When Fe1 Ni2 Ta1 (Amm2, #38) is calculated with PBEsol, the net moment is 0.2 μB/atom.
We ran HSE06 on Fe2 Hf1 Pd9 (P4/mmm, #123) and found that its net moment is 0.8 μB/atom.
We ran r2SCAN on Pd2 Si2 U1 (I4/mmm, #139) (+3.6% biaxial strain in the (001) plane) and found that its net moment is 0.0 μB/atom.
We ran PBEsol on V2Si2O7 (Fd-3m) and found that its net moment is 0.4 μB/atom.
We ran LDA on Co1 Cr3 (Pm-3n, #223) and found that its net moment is 0.0 μB/atom.
We ran LDA+U+SOC on Ag2 Cr1 O2 (P-3m1, #164) (spins parallel) and found that its net moment is 0.5 μB/atom.
We ran PBEsol on B2 Fe2 Hf1 (I4/mmm, #139) (-0.75% biaxial strain in the (001) plane) and found that its net moment is 0.0 μB/atom.
When Co3 Ni8 (C2/m, #12) is calculated with optB88-vdW, the net moment is 0.9 μB/atom.
We ran SCAN0 on Na1 O2 Tb1 (R-3m, #166) and found that its net moment is 1.5 μB/atom.
We ran PBEsol on MnTe (manganese(II) telluride) (I-4m2, #119) and found that its net moment is 0.0 μB/atom.
When Fe2MnPd (Fm-3m) (at 20 GPa) is calculated with HSE06, the net moment is 2.5 μB/atom.
When Ni2 Np1 Si2 (I4/mmm, #139) is calculated with mBEEF, the net moment is 0.0 μB/atom.
We ran r2SCAN on Al2 Ir3 Mn1 (P-3m1, #164) (at 20 GPa) and found that its net moment is 0.7 μB/atom.
When Cr1 Ga1 (Pm-3m, #221) (-0.8% uniaxial strain along [111]) is calculated with PBEsol, the net moment is 0.0 μB/atom.
When Fe1 Ge1 Mn1 Rh1 (F-43m, #216) is calculated with HISS (remark: doubtful: the run may have ended in a false, metastable or unconverged electronic or spin state), the net moment is 1.4 μB/atom.
When Co1 Fe10 Pd1 (C2/m, #12) (+2% uniaxial strain along [010], other dimensions held) is calculated with HSE06, the net moment is 2.6 μB/atom.
We ran LDA on Ni2 Pt7 (Fmmm, #69) and found that its net moment is 0.3 μB/atom.
We ran optPBE-vdW on MoRuIrO6 (P-3m1) (P-3m1 order with 33% unlike pairs) (remark: not the ground state) and found that its net moment is 0.2 μB/atom.
We ran PBEsol on Ga4 Mn1 (Im-3m, #229) (remark: not the ground state) and found that its net moment is 0.1 μB/atom.
We ran WC on Au6 Fe2 Ni1 (C2/m, #12) and found that its net moment is 0.8 μB/atom.
When Au4 V1 (C2/m, #12) (-0.8% biaxial strain in the (001) plane) is calculated with r2SCAN, the net moment is 0.0 μB/atom. In experiments on unstrained Au4 V1 (I4/m), the saturation moment per atom is 0.2 μB (0 K, approximate value, ordered alloy).
We ran LDA on Fe4InGaN2 (P-6m2) and found that its net moment is 0.1 μB/atom.
We ran WC on Fe1 La2 Li1 O6 (R-3, #148) (+1.5% uniaxial strain along [0001]) (remark: not the ground state) and found that its net moment is 0.3 μB/atom.
We ran HSEsol on Cu3 Ni2 Pt1 Rh2 (Cm, #8) and found that its net moment is 0.5 μB/atom.